Computed values

Pb4HgSeTe4 (R3m)
functional: GFN1-xTB (tight binding)
mean atomic volume: 29 Å^3/atom

ScGaN2 (P4/mmm), under 12 GPa pressure
functional: PBE
mean atomic volume: 10 Å^3/atom

Mn2Ni (I4/mmm)
functional: PBE
remark: not the ground state
mean atomic volume: 11 Å^3/atom

Sn2GeSi (P-4m2), -0.5% biaxial strain parallel to (001)
functional: r2SCAN+rVV10
mean atomic volume: 28 Å^3/atom